DFT results

Formula & System & Method & Remark & net Rh atom uptake per ALD cycle at 300 °C [atoms/nm²] & net Rh atom uptake per ALD cycle at 400 °C [atoms/nm²] \\
\hline
Rh growth on Rh(111) by thermal ALD with cyclopentadienylrhodium dicarbonyl followed by O$_2$ and then NH$_3$ & doses: 10 Pa for 2 s then 100 Pa for 10 s then 100 Pa for 10 s, with 5 s purges & a mean-field microkinetic model on r²SCAN+rVV10//rev-vdW-DF2 (worse than guessing on published processes) & this model missed its lab check; the model has no sink for the precursor's carbon, so any that stays limits growth; the slab's lower magnetic state isn't used; self-limited growth & 10 & 6.8 \\